{"formula": "Zn3CdSe4", "sg": "#215", "xc": "PET-MAD-S 1.6 (machine-learned potential)", "shear modulus (Hill average) [GPa]": 25.15, "Young's modulus (Hill average) [GPa]": 65.78, "elastic constant C11 [GPa]": 78.57, "elastic constant C12 [GPa]": 46.19, "elastic constant C44 [GPa]": 33.80}
{"formula": "AgW3", "sg": "#10", "xc": "EAM (force field)", "shear modulus (Hill average) [GPa]": 110.9, "Young's modulus (Hill average) [GPa]": 291.7}
{"formula": "ZrHfI8", "sg": "#3", "xc": "PET-MAD-S 1.6+D3(BJ) (machine-learned potential)", "shear modulus (Hill average) [GPa]": 8.06, "Young's modulus (Hill average) [GPa]": 19.70, "Poisson's ratio (Hill average)": 0.222}
{"formula": "rocksalt SnSe", "sg": "#225", "measured": "SnSe (α, Pnma): shear modulus 16 GPa, Young's modulus 39 GPa, Poisson's ratio 0.22", "xc": "DFT (PBE)", "shear modulus (Hill average) [GPa]": 29.78, "Young's modulus (Hill average) [GPa]": 74.25, "elastic constant C11 [GPa]": 125.0, "elastic constant C12 [GPa]": 10.69, "elastic constant C44 [GPa]": 18.64, "Poisson's ratio (Hill average)": 0.246}
{"formula": "Zn2HgMgO4", "sg": "#156", "xc": "MACE-MPA-0 (machine-learned potential)", "shear modulus (Hill average) [GPa]": 16.85, "Young's modulus (Hill average) [GPa]": 47.93, "elastic constant C11 [GPa]": 140.9, "elastic constant C12 [GPa]": 81.36, "elastic constant C13 [GPa]": 77.56, "elastic constant C33 [GPa]": 176.5}
{"formula": "Pd2CoMn", "sg": "#47", "xc": "MACE-MPA-0 (machine-learned potential)", "shear modulus (Hill average) [GPa]": 70.48, "Young's modulus (Hill average) [GPa]": 183.7, "highest zone-centre vibration of the computed cell [cm⁻¹]": 236.9}
{"formula": "AlIr4Ti", "sg": "#216", "xc": "MACE-MPA-0 (machine-learned potential)", "shear modulus (Hill average) [GPa]": 59.00, "Young's modulus (Hill average) [GPa]": 163.2, "elastic constant C11 [GPa]": 284.8, "elastic constant C12 [GPa]": 207.7, "elastic constant C44 [GPa]": 78.44, "Poisson's ratio (Hill average)": 0.383}
{"formula": "Ti3MoSi2Ge2", "sg": "#25", "xc": "PET-OMAD-S (machine-learned potential)", "shear modulus (Hill average) [GPa]": 63.41, "Young's modulus (Hill average) [GPa]": 165.8, "Poisson's ratio (Hill average)": 0.307, "longitudinal speed of sound in a polycrystal [km/s]": 6.102, "transverse speed of sound in a polycrystal [km/s]": 3.218, "elastic Debye temperature [K]": 434.8}
{"formula": "Ta4Co7Cu", "sg": "C2/m", "xc": "MACE-MPA-0 (machine-learned potential)", "shear modulus (Hill average) [GPa]": 75.79, "Young's modulus (Hill average) [GPa]": 205.0, "Poisson's ratio (Hill average)": 0.352, "longitudinal speed of sound in a polycrystal [km/s]": 5.061, "transverse speed of sound in a polycrystal [km/s]": 2.418, "elastic Debye temperature [K]": 346.0}
{"formula": "C15 HfZn2", "sg": "Fd-3m", "xc": "DFT (PBEsol)", "shear modulus (Hill average) [GPa]": 63.15, "Young's modulus (Hill average) [GPa]": 162.1, "elastic constant C11 [GPa]": 207.0, "elastic constant C12 [GPa]": 83.95, "elastic constant C44 [GPa]": 64.25, "Poisson's ratio (Hill average)": 0.284}
{"formula": "VTa4N5", "sg": "#187", "xc": "PET-OMat-S (machine-learned potential)", "shear modulus (Hill average) [GPa]": 212.1, "Young's modulus (Hill average) [GPa]": 524.5, "elastic constant C11 [GPa]": 625.0, "elastic constant C12 [GPa]": 178.2, "elastic constant C13 [GPa]": 157.1, "elastic constant C33 [GPa]": 754.7}
{"formula": "NiPtTi2Ge2", "sg": "#115", "xc": "SevenNet-l3i5+D3(BJ) (machine-learned potential)", "shear modulus (Hill average) [GPa]": 49.40, "Young's modulus (Hill average) [GPa]": 135.2, "elastic constant C11 [GPa]": 231.7, "elastic constant C12 [GPa]": 123.2, "elastic constant C13 [GPa]": 148.3, "elastic constant C33 [GPa]": 235.4}
{"formula": "geikielite (TiMgO3)", "sg": "#148", "xc": "PET-MAD-S 1.6 (machine-learned potential)", "shear modulus (Hill average) [GPa]": 91.74, "Young's modulus (Hill average) [GPa]": 232.6, "elastic constant C11 [GPa]": 320.9, "elastic constant C12 [GPa]": 131.7, "elastic constant C13 [GPa]": 83.64, "elastic constant C33 [GPa]": 275.8}
{"formula": "Al3P2Sb", "sg": "P3m1", "xc": "DFT (PBEsol)", "shear modulus (Hill average) [GPa]": 37.24, "Young's modulus (Hill average) [GPa]": 95.15, "elastic constant C11 [GPa]": 126.0, "elastic constant C12 [GPa]": 45.24, "elastic constant C13 [GPa]": 39.12, "elastic constant C33 [GPa]": 142.9}
{"formula": "Ga2LaN3", "sg": "#164", "xc": "DFT (PBEsol)", "shear modulus (Hill average) [GPa]": 37.70, "Young's modulus (Hill average) [GPa]": 104.9, "elastic constant C11 [GPa]": 223.6, "elastic constant C12 [GPa]": 127.9, "elastic constant C13 [GPa]": 106.1, "elastic constant C33 [GPa]": 344.1}
{"formula": "TaCrN2", "sg": "#166", "xc": "PET-OMat-S (machine-learned potential)", "shear modulus (Hill average) [GPa]": 109.9, "Young's modulus (Hill average) [GPa]": 291.7, "elastic constant C11 [GPa]": 486.9, "elastic constant C12 [GPa]": 216.4, "elastic constant C13 [GPa]": 225.5, "elastic constant C33 [GPa]": 300.1}
{"formula": "ilmenite-type ZnGeO3", "xc": "PET-MAD-S 1.6 (machine-learned potential)", "shear modulus (Hill average) [GPa]": 64.56, "Young's modulus (Hill average) [GPa]": 174.1, "elastic constant C11 [GPa]": 376.2, "elastic constant C12 [GPa]": 163.2, "elastic constant C13 [GPa]": 99.21, "elastic constant C33 [GPa]": 282.1}
{"formula": "ScSbSeTe2", "sg": "#8", "xc": "PET-OMat-S (machine-learned potential)", "shear modulus (Hill average) [GPa]": 13.23, "Young's modulus (Hill average) [GPa]": 32.81, "Poisson's ratio (Hill average)": 0.240, "longitudinal speed of sound in a polycrystal [km/s]": 2.660, "transverse speed of sound in a polycrystal [km/s]": 1.556, "elastic Debye temperature [K]": 164.5}
{"formula": "Sn3ZrS8", "sg": "#166", "xc": "PET-OMAD-S+D3(BJ) (machine-learned potential)", "shear modulus (Hill average) [GPa]": 27.99, "Young's modulus (Hill average) [GPa]": 69.50, "elastic constant C11 [GPa]": 89.92, "elastic constant C12 [GPa]": 26.92, "elastic constant C13 [GPa]": 20.22, "elastic constant C33 [GPa]": 89.42}
{"formula": "Sn6SSe3Te2", "sg": "#156", "xc": "DFT (PBEsol)", "shear modulus (Hill average) [GPa]": 31.28, "Young's modulus (Hill average) [GPa]": 78.48, "Poisson's ratio (Hill average)": 0.255, "longitudinal speed of sound in a polycrystal [km/s]": 3.894, "transverse speed of sound in a polycrystal [km/s]": 2.234, "elastic Debye temperature [K]": 245.4}
{"formula": "MoHfN2", "sg": "#164", "xc": "SevenNet-0 (machine-learned potential)", "shear modulus (Hill average) [GPa]": 72.44, "Young's modulus (Hill average) [GPa]": 200.7, "elastic constant C11 [GPa]": 364.3, "elastic constant C12 [GPa]": 231.2, "elastic constant C13 [GPa]": 250.5, "elastic constant C33 [GPa]": 448.7}
{"formula": "Al7P6As", "sg": "#160", "xc": "GFN1-xTB (tight binding)", "shear modulus (Hill average) [GPa]": 36.47, "Young's modulus (Hill average) [GPa]": 92.97, "elastic constant C11 [GPa]": 125.1, "elastic constant C12 [GPa]": 44.66, "elastic constant C13 [GPa]": 36.52, "elastic constant C33 [GPa]": 133.6}
{"formula": "B2SbP", "sg": "P-4m2", "xc": "DFT (PBEsol)", "shear modulus (Hill average) [GPa]": 111.5, "Young's modulus (Hill average) [GPa]": 261.0, "elastic constant C11 [GPa]": 298.2, "elastic constant C12 [GPa]": 23.75, "elastic constant C13 [GPa]": 71.35}
{"formula": "ZnMgO2", "sg": "#156", "xc": "DFT (PBEsol)", "shear modulus (Hill average) [GPa]": 43.17, "Young's modulus (Hill average) [GPa]": 116.8, "energy relative to the Cm structure [meV/atom]": 1.27}